DFT results

According to r2SCAN, a Ga atom (bonded to 4 O; 3.63 Å from the defect) at an O vacancy holding one H (charge -1; as H on metal; the missing O was bonded to 2 Ga and 1 Zn; nearest metals Zn at 1.7 Å, Ga at 1.7 Å, Ga at 2.1 Å, Zn at 3.4 Å and Ga at 3.5 Å) in amorphous Ga-Zn mixed oxide with a molar Ga-to-Zn ratio of 1:1 (remark: such values missed their lab check; a learned potential made the glass; metals trap two of the electrons; the sign means little, as η is near 1) has a ⁷¹Ga quadrupole coupling constant (C_Q) of 9.5 MHz and an asymmetry parameter η of the electric field gradient tensor of 0.98.
According to r2SCAN, the nitrogen recoil atom in Si₂N₂O (sinoite structure, c < b < a, PKA bonded to 3 Si, 200-atom supercell, 0 K, recoil away from a neighbor about 3° off their bond axis, 60° from the direction to a bonded neighbor, 14° from the c axis, impact parameter 1.1 Å with the N atom 2.5 Å ahead, single trajectory, PKA energy 15.7 eV) (remark: not checked against measurements) has an excess energy of the relaxed damaged cell over the undamaged cell of 8.76 eV.
At the ωB97M-V/C-PCM//B3LYP-D4 level, Si–Si bond rupture in aqueous medium with F⁻ as the etching species (silicon represented by the cluster SiH₂(SiH₃)–SiH₃) (6 additional explicit H₂O, etchant at 1 mol L⁻¹, associative reaction path) (remark: this method missed its lab check) shows an activation free energy at 25 °C (largest rise from the reactants or any earlier minimum) of 97.1 kJ/mol and a log10 of the Eyring rate constant per bond (s⁻¹) at 25 °C and 1 M etchant of -4.2.
According to r²SCAN on HSE06 geometries, the (Ag_Zn + Hᵢ) complex in ZnO (charge +1, spin 1/2, about Cs symmetry, nucleus: H with 1 O at 0.97 Å and 1 Ag at 2.05 Å, part of the defect, 2.05 Å from the atom with the most spin) (remark: sensitive to the k-mesh) has an isotropic component of the ¹H hyperfine tensor of 0.41 MHz, an axial component b of the ¹H hyperfine tensor (with A∥ = a + 2b) of 2.37 MHz and a Voronoi atomic spin population ρ of -0.006 electrons.
According to PBEsol ΔSCF on r²SCAN+rVV10 geometries, a Br atom (bonded to Si; accepting an H bond from O; one of 3 alike) of intact adsorbed SiBr4 on amorphous HfO2 with 6.7 OH per nm² (coverage 0.84 per nm²) (remark: not checked against measurements; one small patch, and a learned potential made the glass; at best metastable, as a reacted form is lower) has a Br 3d5/2 core-electron binding energy shift (ΔCEBE) relative to Br bound to Si in an isolated SiBr₄ molecule of -3.49 eV.
At the r²SCAN on HSE06 geometries level, the (Al_Zr + C_O) complex in monoclinic ZrO₂ (charge +2, spin 1/2, on the O site with 3 Zr at a mean 2.09 Å, about C1 symmetry, nucleus: Zr with 7 O at 2.08 to 2.30 Å, 3.21 Å from the atom with the most spin) shows a quadrupole interaction constant eQV_zz/h for zirconium-91 of -30.0 MHz and a Voronoi atomic spin population ρ of 0.015 electrons.
At the r2SCAN level, an O atom (bonded to 3 Ga at 1.80 to 1.97 Å) in amorphous mixed oxide of indium, gallium and zinc in the atomic proportions 1:2:1 (pristine, quenched model 8) (remark: such values missed their lab check; a learned potential made the glass) shows a ¹⁷O quadrupole coupling constant (C_Q) of 5.71 MHz and an asymmetry parameter η of the electric field gradient tensor of 0.60.
At the ωB97M-V/SMD//B3LYP-D4 level, the reaction of HF with Si(GeH₃)(OH)₂–GeH₃ (model compound for SiGe) that cleaves the Si–Ge linkage in aqueous solution (4 additional explicit H₂O, etchant at 1 mol L⁻¹, associative reaction path) (remark: this method missed its lab check) shows a product complex (PC) electronic energy relative to infinitely separated reactants of -150.7 kJ/mol.
According to ωB97M-V/SMD//B3LYP-D4, the third transition state in the aqueous cleavage of the Si-Si bond of SiH(SiH3)F-SiH3 (a cluster model of silicon) by water (helped by H3PO4) (3 further explicit waters, etchant at 1 mol/L, associative path; at this point: 3 H transfers) has a central Si atomic charge (IAO) of 1.27 e and a net atomic charge of the leaving Si from IAO population analysis of -0.10 e.
At the LAK on r²SCAN geometries level, a Zn atom (bonded to 4 O; 3.09 Å from the defect) at an O vacancy holding two H (charge +2; as one H on metal and a hydroxyl; the missing O was bonded to 2 In and 1 Ga; nearest metals Ga at 1.8 Å, In at 2.3 Å, In at 2.4 Å, Zn at 3.4 Å and Zn at 3.7 Å) in amorphous mixed oxide of indium, gallium and zinc in the atomic proportions 5:1:6 (remark: such values missed their lab check; a learned potential made the glass) shows a ⁶⁷Zn quadrupole coupling constant (C_Q) of 27.5 MHz.
According to DD-PBE0 on HSE06 geometries, the (W_In + Zn_Ga) complex in InGaZnO₄ [P2/m] (Ga and Zn ordered in rows, charge 0, spin 1, on the In site with 6 O at a mean 2.19 Å, about Cs symmetry, nucleus: O with 1 Zn at 2.02 Å, 1 W at 2.03 Å and 2 In at 2.21 to 2.23 Å, 2.03 Å from the atom with the most spin, mean of 2 alike) (remark: sensitive to the k-mesh) has a ¹⁷O A_iso of -1.97 MHz, an anisotropic part b of the ¹⁷O hyperfine interaction (A∥ = a_iso + 2b) of -2.43 MHz, a ¹⁷O nuclear quadrupole coupling e²Qq/h of 0.89 MHz and a Voronoi atomic spin population ρ of 0.047 electrons.
At the optB88-vdW on rev-vdW-DF2 geometries level, an ordered monolayer of the carboxylic acid C5H10O2 (R-COOH → RCOO* + ½ H2, R = butyl) on clean TiC(100) surface (4.29 molecules/nm², 2 per cell) (remark: this kind of calculation missed its lab check; such changes were mostly too negative; noisy by about 0.05 eV) shows an overlayer-induced change in work function ΔW of -0.35 eV.
At the HSE06 level, the (La_Hf + Y_Hf) complex in HfZrO₄ [Pc] (polar orthorhombic phase, Hf and Zr in alternate (001) planes, charge -1, spin 1/2, about C1 symmetry, nucleus: O with 2 Hf at 2.05 to 2.14 Å and 1 Zr at 2.16 Å, 4.58 Å from the atom with the most spin) (remark: this charge is never the stable one) shows a p contribution to the site's PAW-sphere spin magnetisation of 0.020 electrons.
According to r²SCAN on r²SCAN+rVV10 geometries, one Ar atom in WO₃ with an amorphous structure (at the limiting aperture of a single model cell, centered 3.4 Å from the closest atom of the undeformed glass, with a nearest contact of 3.40 Å from diffusant Ar to network O) (remark: not checked against measurements; a learned potential made the glass; its cells are open ones, with large voids; one of the path's saddles is unconfirmed, so the barrier may be too low; counted from a lower form of the glass) has a percolation barrier for diffusion through the glass, measured from the deepest site of 0.05 eV.
According to optB86b-vdW on r²SCAN geometries, K diffusion by exchange with a vacancy in Nb₄N₃ [I4/mmm] (on the Nb sublattice, in a pair with one Nb vacancy) (remark: not checked against measurements; the host rearranges differently round the pair and the lone vacancy) has a solute–vacancy binding energy (positive = attractive) of 0.24 eV.
At the r²SCAN+rVV10//rev-vdW-DF2 level, BH₂ on B-precovered Ru(0001) (23.6 B/nm²) (simulation cell of 1.02 nm² in the surface plane) (remark: the same calculation in rev-vdW-DF2 missed its lab check on clean surfaces; the layer has a lower arrangement that the search missed; the search may have missed a lower arrangement of the layer) shows a formation energy relative to BH₃(g) and H₂(g) of -1.87 eV and a weakening of adsorption relative to the clean surface (positive if weaker) of 0.68 eV.
At the RPBE level, a single adsorbed Sb atom on θ-TaN(0001) bearing a full NH layer at the next N positions (adsorbed without reacting with the surface) (remark: the same calculation in r2SCAN+rVV10 missed its lab check; an idealized termination) shows a −E_ads, relative to the free atom (positive for stable adsorption) of 0.17 eV.
According to LAK on r²SCAN geometries, a Zn atom (neighbours O at 1.90, 1.95 and 2.02 Å; H at 1.66 Å; nearest metal Zn at 2.81 Å; 1.66 Å from the defect) at an O vacancy holding one H (charge +1; as H on metal; the missing O was bonded to 4 Zn; nearest metals Zn at 1.7 Å, Zn at 2.0 Å, Zn at 2.2 Å, Zn at 2.7 Å and Zn at 3.2 Å) in amorphous Ga-Zn mixed oxide with a molar Ga-to-Zn ratio of 1:2 (remark: such values missed their lab check; a learned potential made the glass) has a ⁶⁷Zn quadrupole coupling constant (C_Q) of 19.6 MHz and an asymmetry parameter η of the electric field gradient tensor of 0.54.
At the rev-vdW-DF2 level, the reaction MoCp2Cl2* → MoCp2Cl* + Cl* on Mo(110) precovered with 9.1 NH per nm² (simulation cell of 1.75 nm² in the surface plane) (remark: this method missed its lab check on clean surfaces' barriers; the layer rearranges into a higher form than its reference, and a lower one may exist; an adsorbed state may be short-lived; the layer has a lower arrangement that the search missed) shows an intrinsic activation energy of the surface step, from the adsorbed reactant of 0.07 eV.
According to r²SCAN ΔSCF, the (Be_Ga + Sn_Ga) complex in beta-Ga₂O₃ (charge 0, on the Ga site with 4 O at 1.84 to 1.87 Å and the Ga site with 6 O at 1.94 to 2.08 Å, atom: Be with 4 O at 1.62 to 1.91 Å, part of the defect) (remark: such values missed their lab check, which had only other elements) has a ΔE_B(Be 1s) relative to Be_Ga (q = -1) of 0.33 eV.
According to LDA, wurtzite-type GaN with magnesium substituted on 8.33% and zirconium on 8.33% of the cation sites ((0001) thin film, in-plane biaxial strain +2%, one Ga₄₀Mg₄Zr₄N₄₈ quasirandom supercell, homogeneous ferroelectric switching along the path through the planar h-BN-like configuration) (remark: the same calculation in r2SCAN+rVV10 missed its lab check; real films switch at far lower fields) has an ideal coercive field from the steepest point of the switching energy profile, forward of 28.0 MV/cm and a homogeneous-switching coercive field from the path's steepest slope, backward of 27.9 MV/cm.
According to rev-vdW-DF2//r²SCAN+rVV10, the ligand transfer F* + TiBr4 → Br* + TiFBr3, which hands Br to a top Si atom (originally bonded to 3 O and 1 F) on α-cristobalite SiO₂(101) with 4.9 F atoms per nm² (lateral cell area of 1.63 nm²) (remark: r2SCAN+rVV10 missed its lab check on barriers) has an activation energy E_a, referenced to the adsorbed state of 1.31 eV, an apparent activation barrier relative to the separated reactants of 1.01 eV, a reverse barrier from the adsorbed products of 1.00 eV and a maximum energy climb along the path through desorption, from any state to a later one of 1.31 eV.
According to rev-vdW-DF2, freestanding 2H-WS₂ (monolayer, 4% biaxial tensile strain) with one adsorbed F atom has a stable charge state at midgap Fermi level of 0.00 e.
At the r²SCAN molecular dynamics level, the recoil ejection of SiH from the surface of Si₀.₅Ge₀.₅(100)-(2×1) with one H per dimer atom plus 3.3 additional O per nm² (outward normal recoil of the entire SiH group, E = 15.58 eV (1 Si-Ge + 2 Si-O bonds to the substrate, Si depth 1.36 Å from the topmost atom), 1.22 nm² lateral cell, 0 K, 1 trajectory) shows a kinetic energy of the SiH centre-of-mass motion normal to the surface after 66.25 fs of 1.07 eV and a kinetic energy of the SiH centre-of-mass motion normal to the surface after 86.55 fs of 0.74 eV.